Simulation summary

- Re-doped β-Ga2O3 (C2/m, 4.17% of Ga sites substituted, 1.6×10²¹ cm⁻³), periodic supercell, dopant charge state q = 0, site next to 6 O, undoped r2SCAN cell parameters, site point group m, SOC not included: LAK on r2SCAN geometries (remark: the same calculation in HSE06 missed its lab check; dopant states pin the Fermi level, so the carrier count is an estimate) E_F − E_V 3.901 eV, blue shift of the absorption edge 0.654 eV